Computed values

aqueous cleavage of the Si-O bond of Si(OSi(OH)3)(OH)2-OSi(OH)3 (a cluster model of SiO2) by H3PO4, 3 additional explicit H₂O, etchant at 1 mol L⁻¹, associative reaction path by ωB97M-V/SMD//B3LYP-D4 (remark: this method missed its lab check) => Gibbs energy of the reactant complex relative to the separated reactants (25 °C) 13.2 kJ/mol, Gibbs energy of the first transition state relative to the separated reactants (Si-O forms, 25 °C) 62.0 kJ/mol, Gibbs energy of the intermediate relative to the separated reactants (adduct, 25 °C) 55.1 kJ/mol, Gibbs energy of the second transition state relative to the separated reactants (Si-O breaks and H transfer, 25 °C) 63.3 kJ/mol, Gibbs energy of the product complex relative to the separated reactants (25 °C) 20.4 kJ/mol